Calculated properties

r2SCAN run on tetragonal NaLi2VO4 (I-42m) finished: volumetric mass density = 2.80 g/cc, E_hull (compound itself excluded from the hull) = 12 meV per atom, atomization energy per atom = 5.01 eV per atom
r2SCAN+rVV10 run on KBi (Pmma) finished: volumetric mass density = 5.96 g/cc, E_hull (compound itself excluded from the hull) = 22 meV per atom, atomization energy per atom = 2.18 eV per atom, N(EF) = 0.28 per eV per atom
r2SCAN run on tetragonal BaPbTi2O6 (I4mm), spin-unpolarized finished: volumetric mass density = 6.84 g/cc, atomization energy per atom = 6.10 eV per atom
r2SCAN+rVV10 run on cubic Rb2KScBr6 (Fm-3m) finished: volumetric mass density = 3.37 g/cc, E_hull (compound itself excluded from the hull) = 51 meV per atom, atomization energy per atom = 3.54 eV per atom
r2SCAN run on MoO2Cl2·H2O (Pmn21) finished: volumetric mass density = 2.86 g/cc, E_hull (compound itself excluded from the hull) = -2 meV per atom, atomization energy per atom = 4.09 eV per atom
r2SCAN+rVV10 run on orthorhombic CsCr2NS2 (Pmm2) finished: volumetric mass density = 4.60 g/cc, E_hull (compound itself excluded from the hull) = 89 meV per atom, atomization energy per atom = 4.24 eV per atom
PBE run on tetragonal NbBi4 (P4/mcc) finished: volumetric mass density = 9.85 g/cc, E_hull (compound itself excluded from the hull) = -17 meV per atom, atomization energy per atom = 3.44 eV per atom, N(EF) = 0.45 per eV per atom
r2SCAN+rVV10 run on monoclinic PdAs2 (palladium diarsenide) (C2/c) finished: volumetric mass density = 7.25 g/cc, E_hull (compound itself excluded from the hull) = 34 meV per atom, atomization energy per atom = 3.85 eV per atom; vs expt.: PdAs2 (pyrite, Pa-3): density 7.93 g/cm³ (single crystal, calculated from the measured unit cell)